Y6MnSn2, slab cut parallel to the (10-10) plane, slab thickness of about 14 Å, indexed in the ordered cell, Sn atoms nearest the surface replaced with Ge by PBEsol+DMFT -> largest lasting magnetic moment of any d shell in the paramagnetic regime 1.406 Bohr magnetons, largest instantaneous d-shell moment m_inst 2.608 Bohr magnetons, quasiparticle mass renormalization 1.267
Cr2Ti3NbN6 (P3m1), Mo(Nb) center, site fraction 1/4 by HSE06 hybrid DFT -> total magnetization of the cell 20.14 Bohr magnetons, maximum site-projected spin moment 2.576 Bohr magnetons
Nb4N5 (I4/m), (100) facet, 6.8-Å-thick slab by DFT (PBEsol) -> density of states within about 0.2 eV of the Fermi energy 0.309 states/eV per atom
La2Pt4GeSi3 (P-4m2), Pt(Si)⁰ center (5-fold site), simulation box of 30 atoms by optB88-vdW -> density of states within about 0.4 eV of the Fermi energy 0.473 states/eV per atom
Y4Sb3Bi (I4/mmm) by HSE06 hybrid DFT -> calculated band gap 0.00 eV
MgPd2Cu (Fm-3m) by r2SCAN-L -> density of states within about 0.2 eV of the Fermi energy 0.177 states/eV per atom, average Fermi velocity 9.730 10⁵ m/s
Pt2ZnGa2 (P-3m1) by r2SCAN meta-GGA -> a-axis lattice constant 4.224 Å, lattice parameter c 5.227 Å
Ti5Ru4Ga (P4/mmm), (110) facet, 4.3-Å-thick slab by DFT-LDA -> density of states within about 0.2 eV of the Fermi energy 0.902 states/eV per atom